First-principles data

Within DFT-r2SCAN, BaAu10Bi intermetallic in Pmmm, orthorhombic is found to have an elastic constant C11 of 171 GPa, an elastic constant C12 of 92.0 GPa, an elastic constant C13 of 86.6 GPa, an elastic constant C22 of 140 GPa, an elastic constant C23 of 82.2 GPa and an elastic constant C33 of 131 GPa.

Within DFT-r2SCAN, lanthanum yttrium molybdenum carbide (LaYMo2C3) in Cm, monoclinic is found to have a 5d-projected electron count per La site in the occupied bands of 2.1, a 4f-projected electron count per La site in the occupied bands of 0.2, a La 4f-band center vs. EF (occupied states) of -2.14 eV, a 4d-projected electron count per Y site in the occupied bands of 1.9, a 4d-projected electron count per Mo site in the occupied bands of 5.0 and a Mo 4d-band center vs. EF (occupied states) of -3.27 eV.